DFT results

At the PET-MAD-S 1.6 (machine-learned potential) level, Pt2ZnGe2 (space group P-3m1) (at 8 GPa) shows a cell volume per atom of 16 Å³ per atom.